Computed values

When Nb2Ti3Mn in R-3m is calculated with HSE (remark: without LO-TO splitting), the highest phonon wavenumber at q = 0 (without LO–TO splitting) is 331 cm^-1. We ran HSE on CaMgLaWO6 in Cm and found that its DOS within ~0.2 eV of E_F is 0.252 states/eV per atom. When Al2SiTe in I-42d (+1.5% shear deformation between [001] and [100]) is calculated with PBE0, the calculated minimum direct band gap is 2.214 eV, the elastic strain energy is 0.765 meV per atom and the tangential stress is 0.621 GPa. We ran PBEsol+D3 on BeCdGe2P4 in I-4 and found that its orientationally averaged effective hole mass (harmonic average) is 0.223 mₑ. When MgCdGe2As4 in I-4 (+2% strain along [100], no Poisson relaxation) is calculated with GGA-PBEsol, the elastic strain energy is 2.630 meV per atom and the σ (uniaxial, tension positive) is 1.688 GPa. In experiments on unstrained AlN (P63mc), the electron mobility is 426 cm²/(V s). In experiments on unstrained AlN (wurtzite, P63mc), the hole mobility is 14 cm²/(V s) (highest value). We ran PBEsol on HSE06 bands+SOC on zinc blende AlN (uniaxial [111] strain of -1%) and found that its electron mobility averaged over all directions at 300 K is 628.2 cm² V⁻¹ s⁻¹, its electron mobility μ_e in the loading direction at T = 300 K is 596.2 cm² V⁻¹ s⁻¹, its average electron mobility perpendicular to the stress at 300 K is 644.2 cm² V⁻¹ s⁻¹, its one-third of the trace of the hole mobility tensor at 300 K is 40.12 cm² V⁻¹ s⁻¹, its longitudinal hole mobility μ_h (along the stress, T = 300 K) is 90.25 cm² V⁻¹ s⁻¹ and its average μ_h normal to the stress axis at 300 K is 15.06 cm² V⁻¹ s⁻¹. We ran r²SCAN on Ga3SeS in P2/m and found that its avg. NN distance at the Ga site (6 neighbors) is 2.753 Å. When Ag3BiTe4 in C2/m is calculated with PET-OMAD-S (machine-learned potential), the lowest optical phonon frequency at Γ (imaginary shown as negative) is 19.03 cm^-1. When LiSe8 in C2/m is calculated with DFT-LDA, the DOS within ~0.2 eV of E_F is 0.266 states/eV per atom. When unstrained HfO2 (phase not stated) is measured, the band gap is 5.8 eV. We ran LAK on rutile HfO2 (under biaxial strain of +2% in the (001) plane) and found that its calculated band gap is 4.49 eV. We ran WC on Li2HgSiTe4 in I-42m and found that its effective mass of electrons is 0.12 mₑ. We ran HSE on Nb3VC2N2 in Pmm2 and found that its calculated band gap is 0.00 eV.